Computed values

Calculations on an In atom (bonded to 6 O at 2.11 to 2.31 Å) (the 3rd highest in coupling of 3 such) in In2O3 in the amorphous phase (melt-quench model no. 3, without defects) with LAK on r2SCAN geometries (remark: such values missed their lab check, which had only other elements; a learned potential made the glass) yield a quadrupole coupling C_Q of ¹¹⁵In of -129 MHz.